Q: What does r²SCAN+rVV10 give for the (001) face of Ba2HgTe2 (P4/nmm)?
A: The surface energy is 0.2 J m-2.

Q: What does HSE06 with spin-orbit coupling where it matters, averaged at 300 K, over all directions give for ternary skutterudite Ge3Ir2S3 (carriers: holes)?
A: The average hole effective mass (HSE06) is 0.24 m0.

Q: What does DFT-r2SCAN give for ordered AlGe0.5Si0.5AsO6 (Cmm2)?
A: The electronic part of the relative permittivity at the r²SCAN level is 3.71.

Task: estimate the DFT-r2SCAN result for Ba4Mg4SbAs3F4 (P4mm).
Answer: total magnetic moment per atom 0.0 μ_B/atom

Task: estimate the BEEF-vdW, on RPBE's structures result for the (10-10) face of Pt4SnSb3 (P63/mmc) (slab: large).
Answer: H adsorption energy (BEEF-vdW) 0.04 eV, CO adsorption energy (BEEF-vdW) -0.57 eV and ΔE_H* − ΔE_CO* (BEEF-vdW) 0.61 eV

Task: estimate the DFT-r2SCAN result for Cd15PdTe15 (Pmn21).
Answer: bulk modulus B0 41 GPa

Q: What does DFT-r2SCAN give for the (1-11) surface of La5Th3Ge6 (P1)?
A: The surface energy is 1.1 J m-2.

Task: estimate the DFT-r2SCAN result for HgIn31O48 (P-1).
Answer: ΔEf -1.8 eV atom⁻¹

Q: What does r²SCAN+rVV10 give for CZSiS (P21/m)?
A: The crystal density is 3.95 g/cc, the decomposition energy ΔEd (compound minus competing phases) is 64 meV atom⁻¹ and the cohesive energy is 4.00 eV atom⁻¹.
As measured, Cu2ZnSiS4 (orthorhombic wurtz-stannite, Pmn21) has a density of 3.97 g/cm³ (calculated from X-ray cell).

Task: estimate the DFT-r2SCAN result for Pt4B3 (C2/c).
Answer: total magnetic moment per atom 0.0 μ_B/atom

Q: What does DFT-r2SCAN give for Co3MnSe2S6 (R-3)?
A: The atomic volume is 16 A^3/atom.

Task: estimate the DFT-r2SCAN result for the (110) face of CuAl2VN4 (I-42m).
Answer: surface energy 1.9 J m-2